crystal  space group  system  theory  remark  net spin within the atom's Voronoi cell [electrons]
monoclinic HfO2  -  (Si_Hf + Sr_Hf) complex, charge -1, spin 1/2, about C1 symmetry, nucleus: Hf with 7 O at 2.01 to 2.33 Å, 2.1 Å from the atom with the most spin  r²SCAN on HSE06 geometries  this charge is never the stable one  -0.002
3C-CSi  #216  Mn_Si, 3C polytype, charge +1, spin 1, about Td symmetry, nucleus: Si with 4 C at 1.88 to 1.89 Å, 5.35 Å from the atom with the most spin, mean of 12 alike  r²SCAN on HSE06 geometries  may be spin-contaminated  0.000